Simulation summary

Tl2Na2OBr2 [I4/mmm] was studied in HSE06@PBE, where its calculated E_gap equals 1.46 eV.

WS2 [P-3m1] was studied in DFT (r2SCAN) (remark: doubtful: it includes the strain energy of another functional's geometry), where its ΔE_f equals -0.60 eV per atom. When WS2 (P63/mmc) is measured, the formation enthalpy is -259.41 kJ/mol (298 K).

full-Heusler Co2FeSi was studied in PET-OMat-S (machine-learned potential), where its volume equals 11.1 Å3/atom.

SrPbTi2O6 [P4/mmm] (-0.5% biaxial strain in the (001) plane) was studied in DFT (r2SCAN), where its volume equals 12.0 Å3/atom.